First-principles data

A neutral P vacancy (site 1 of 2) in ZrP (space group R3m) (28-atom cell) was studied in r²SCAN, where its density of states N(E) averaged over approximately EF ± 0.4 eV equals 0.375 states/eV per atom.

Within MS1, Mo substituting for Nb in KNaLaNbO5 (space group P4/nmm) (1 in 4) is found to have a net magnetic moment of the simulation cell (spin only) of 1 μ_B.

Al incorporated on the Pt sublattice in PtPd4InGe (space group #123) (substitution level 1/4) was studied in PBEsol, where its density of states N(E) averaged over approximately EF ± 0.4 eV equals 0.237 states/eV per atom.

Within r²SCAN, YCuW2O8 (space group #13) is found to have a unit-cell parameter a of 4.983 Å, a b lattice parameter of 5.893 Å and a lattice parameter c of 10.89 Å.

Sr2BiSbO2Te3 (space group #8) was studied in ωB97X (remark: doubtful: it includes the strain energy of another functional's geometry), where its mixing energy relative to Sr2Bi2O2Te3 and Sr2Sb2O2Te3 in the C2/m structure equals -8.308 meV atom⁻¹.

Within HSE06, a neutral As vacancy (site 1 of 3) in Ga3NAs2 (space group Pmm2) (24-atom cell) (remark: doubtful) is found to have a net magnetic moment of the simulation cell (spin only) of 0.000 μ_B and a max. atomic spin moment ms of 0.000 μ_B.

Within r²SCAN, a (110) slab of Y4AuAl3 (space group #123) (slab thickness = 5.0 Å) (remark: doubtful) is found to have a density of states N(E) averaged over approximately EF ± 0.2 eV of 0.753 states/eV per atom.

A (100) film of BaAu3Ge (about 12 Å thick (on the ordered crystal's own axes), with Ag for the outermost Au) was studied in PBEsol, where its workfunction equals 3.69 eV.

Au incorporated on the Ru sublattice (next to 3 La and 6 Mg) in MgLaRu (space group #157) (substitution level 1/9) was studied in r²SCAN, where its substitutional energy equals -2.29 eV.

A (001) slab of CeSbTe (space group #129) (slab thickness = 9.0 Å) was studied in LDA, where its density of states N(E) averaged over approximately EF ± 0.2 eV equals 3.664 states/eV per atom, its spin polarization P close to the Fermi level equals 87.75 % and its max. atomic spin moment ms equals 0.617 μ_B.

C incorporated on the N sublattice (next to 3 Cr and 3 Ti) in CrTi2ZrN4 (space group #160) (substitution level 1/16) was studied in HSEsol, where its net magnetic moment of the simulation cell (spin only) equals 8.154 μ_B and its max. atomic spin moment ms equals 2.417 μ_B.

Sr2CaAl7 (space group #115) was studied in OFR2, where its density of states N(E) averaged over approximately EF ± 0.4 eV equals 0.401 states/eV per atom.

A neutral O vacancy (next to 2 Ir and 1 Ru) in RuIr3O8 (space group #148) (24-atom simulation cell, with respect to the elemental phases) was studied in HSE06 (remark: doubtful: it includes the strain energy of another functional's geometry), where its formation energy equals 3.47 eV.

Within r²SCAN, FrYPo2 (space group #194) is found to have a unit-cell parameter a of 4.653 Å and a lattice parameter c of 18.53 Å.

A (010) slab of MgIn2 (space group #8) (slab thickness = 5.0 Å) was studied in r²SCAN, where its workfunction equals 3.93 eV.

A neutral Te vacancy (site 2 of 3) in a sheet of Sb6STe8 (30-atom simulation cell, with respect to the elemental phases) was studied in PET-OMAD-S+D3(BJ) (machine-learned potential), where its formation energy equals 1.60 eV.

Within PBEsol, a (001) slab of ZrGa2Al3 (space group #15) (slab thickness = 15.6 Å) is found to have a surface energy γ of 0.94 J m⁻².

Within r²SCAN+D4, a neutral Te vacancy (next to 2 Cd and 2 Hg) in ordered Cd0.25Hg0.75Te (space group #115) (32-atom simulation cell) is found to have a calculated largest energy gap near the Fermi level of 0.466 eV and a calculated ε(lowest unoccupied) − ε(highest occupied) of 0.466 eV.

Sn2Pt2S5Se3 (space group #156) was studied in HSE06+D3, where its unit-cell parameter a equals 3.645 Å and its lattice parameter c equals 22.74 Å.

Ga incorporated on the Hf sublattice in rock salt hafnium(III) nitride (space group #225) (substitution level 1/16) was studied in r²SCAN, where its unit-cell parameter a equals 4.501 Å, its average nearest-neighbor distance at the 6-coordinate dopant site equals 2.175 Å and its volume change per atom equals -0.694 %.

Within PBEsol, Ru incorporated on the Fe sublattice in FeCo4 (space group #164) (16.7% Ru substitution) is found to have a density of states N(E) averaged over approximately EF ± 0.4 eV of 1.264 states/eV per atom, a spin polarization P close to the Fermi level of -17.37 %, a net magnetic moment of the simulation cell (spin only) of 45.18 μ_B and a max. atomic spin moment ms of 2.186 μ_B.

Co2ZnSi (space group #225) was studied in PBEsol, where its mean Fermi velocity ⟨vF⟩ equals 2.693 10⁵ m/s, its polycrystalline shear modulus in the Voigt-Reuss-Hill approximation equals 79.32 GPa, its modulus of elasticity (Hill average) equals 213.1 GPa, its second-order elastic constant C11 equals 283.8 GPa, its second-order elastic constant C12 equals 198.5 GPa and its second-order elastic constant C44 equals 120.0 GPa.

Within BLYP, Mg incorporated on the Al sublattice (site 1 of 3) in ordered Ga0.25Al0.75Sb (space group #9) (substitution level 1/12) (remark: doubtful: it includes the strain energy of another functional's geometry) is found to have a substitutional energy of 0.33 eV.

Sc3Cu3SiGe2 (space group P31m) was studied in vdW-DF-C09, where its density of states N(E) averaged over approximately EF ± 0.4 eV equals 0.237 states/eV per atom.

Within PBEsol, Y6CoCu5 (space group #71) is found to have an elastic-constant Debye temperature TD of 297.2 K.

A neutral Cl vacancy in sodium manganese trichloride (space group #148) (30-atom simulation cell) was studied in AM05, where its net magnetic moment of the simulation cell (spin only) equals 29 μ_B and its max. atomic spin moment ms equals 4.468 μ_B.

Neutral Ag on the Au site in AuAgS4 (space group #13) (24-atom simulation cell) was studied in DD-r²SCANH (remark: doubtful), where its calculated largest energy gap near the Fermi level equals 0.430 eV.

Within PBEsol+D3, CdSr4O5 (space group #12) is found to have a calculated band gap Eg of 2.36 eV.

Within PET-OMat-S (machine-learned potential), Sc2ZrNiCu2Al3 (space group #38) is found to have a polycrystalline shear modulus in the Voigt-Reuss-Hill approximation of 36.79 GPa, a modulus of elasticity (Hill average) of 98.72 GPa, a VRH Poisson's ratio of 0.342, a longitudinal wave velocity of the polycrystalline aggregate of 5.524 km s⁻¹, a transverse elastic wave velocity in the polycrystal of 2.708 km s⁻¹ and an elastic-constant Debye temperature TD of 355.9 K.

Within r²SCAN+SOC, a (100) slab of YbCuAs2 (space group #129) (slab thickness = 9.7 Å) is found to have a density of states N(E) averaged over approximately EF ± 0.2 eV of 2.268 states/eV per atom.

OsHCl6 (space group #12) was studied in r²SCAN+D3(BJ) (remark: doubtful), where its harmonic average of the effective mass of holes over crystal directions equals 2.402 m₀.

Within optB88-vdW, S incorporated on the Se sublattice (next to 2 Ga and 2 In) in ordered In1.5Ga1.5Se4 (space group #166) (substitution level 1/16) (remark: doubtful: it includes the strain energy of another functional's geometry) is found to have a substitutional energy of -0.27 eV.